Computed values

[Zn(C<sub>2</sub>H<sub>7</sub>O<sub>7</sub>P<sub>2</sub>)(H<sub>2</sub>O)<sub>4</sub>]⁺ in aqueous solution, octahedral, singlet, ligand bound by 2 phosphoryl O, protonated at alcohol O and phosphoryl O ×3; ligand, in any protonation state: 1-hydroxyethane-1,1-diphosphonate | ωB97M-V/SMD//B3LYP-D4 with no outer waters | partial charge on Zn from IAO population analysis 1.57 e | intrinsic atomic orbital charge on the 1-hydroxyethane-1,1-diphosphonate ligand -0.84 e | average intrinsic atomic orbital (IAO) charge per coordinated water molecule 0.07 e | max q<sub>IAO</sub>(H) 0.443 e
[Zn(C<sub>3</sub>H<sub>4</sub>N<sub>2</sub>)<sub>2</sub>(H<sub>2</sub>O)<sub>4</sub>]2+ in water, octahedral, singlet, ligand bound by 2 ring N, protonated at ring N ×2; ligand, in any protonation state: pyrazole | ωB97M-V/SMD//B3LYP-D4 with no outer waters | partial charge on Zn from IAO population analysis 1.55 e | mean intrinsic atomic orbital charge per pyrazole ligand 0.09 e | average intrinsic atomic orbital (IAO) charge per coordinated water molecule 0.07 e | max q<sub>IAO</sub>(H) 0.433 e
[Zn(NH<sub>2</sub>OH)(H<sub>2</sub>O)<sub>5</sub>]2+ in water, octahedral, singlet, ligand bound by 1 amine N, protonated at O on N; ligand, in any protonation state: hydroxylamine | ωB97M-V/SMD//B3LYP-D4 with no outer waters (remark: a structure keeps a stray imaginary mode) | partial charge on Zn from IAO population analysis 1.57 e | Σq_IAO over the NH<sub>2</sub>OH ligand 0.12 e | average intrinsic atomic orbital (IAO) charge per coordinated water molecule 0.06 e | max q<sub>IAO</sub>(H) 0.436 e
[Zn(CH<sub>2</sub>N<sub>5</sub>)(H<sub>2</sub>O)<sub>5</sub>]⁺ in aqueous solution, octahedral, singlet, ligand bound by 1 ring N; ligand, in any protonation state: 5-aminotetrazolate | ωB97M-V/SMD//B3LYP-D4 with no outer waters | partial charge on Zn from IAO population analysis 1.56 e | intrinsic atomic orbital charge on the 5-aminotetrazolate ligand -0.78 e | average intrinsic atomic orbital (IAO) charge per coordinated water molecule 0.04 e | max q<sub>IAO</sub>(H) 0.435 e
[Zn(C<sub>2</sub>H<sub>2</sub>O<sub>2</sub>S)(H<sub>2</sub>O)<sub>4</sub>] dissolved in water, octahedral, singlet, ligand bound by 1 carboxyl O and 1 thiol S; ligand, in any protonation state: thioglycolate | ωB97M-V/SMD//B3LYP-D4 with no outer waters | partial charge on Zn from IAO population analysis 1.49 e | intrinsic atomic orbital charge on the thioglycolate ligand -1.69 e | average intrinsic atomic orbital (IAO) charge per coordinated water molecule 0.05 e | max q<sub>IAO</sub>(H) 0.430 e
[Zn(C<sub>2</sub>HO<sub>4</sub>)(H<sub>2</sub>O)<sub>4</sub>]⁺ in aqueous solution, octahedral, singlet, ligand bound by 2 carboxyl O, protonated at carboxyl O; ligand, in any protonation state: oxalate | ωB97M-V/SMD//B3LYP-D4 with no outer waters | partial charge on Zn from IAO population analysis 1.58 e | intrinsic atomic orbital charge on the oxalate ligand -0.86 e | average intrinsic atomic orbital (IAO) charge per coordinated water molecule 0.07 e | max q<sub>IAO</sub>(H) 0.443 e
[Zn(H<sub>3</sub>SiO<sub>4</sub>)(OH)(H<sub>2</sub>O)<sub>4</sub>] dissolved in water, octahedral, singlet, ligand bound by 1 O, protonated at O ×3; ligand, in any protonation state: silicate | ωB97M-V/SMD//B3LYP-D4 with no outer waters | partial charge on Zn from IAO population analysis 1.55 e | Σq_IAO over the H<sub>3</sub>SiO<sub>4</sub> ligand -0.98 e | average intrinsic atomic orbital (IAO) charge per coordinated water molecule 0.04 e | IAO fragment charge of the hydroxido ligand -0.73 e | max q<sub>IAO</sub>(H) 0.427 e
[Zn(NO<sub>3</sub>)(OH)(H<sub>2</sub>O)<sub>3</sub>] dissolved in water, distorted octahedral, singlet, ligand bound by 2 O; ligand, in any protonation state: nitrate | ωB97M-V/SMD//B3LYP-D4 with no outer waters | partial charge on Zn from IAO population analysis 1.55 e | Σq_IAO over the NO<sub>3</sub> ligand -0.89 e | average intrinsic atomic orbital (IAO) charge per coordinated water molecule 0.06 e | IAO fragment charge of the hydroxido ligand -0.84 e | max q<sub>IAO</sub>(H) 0.435 e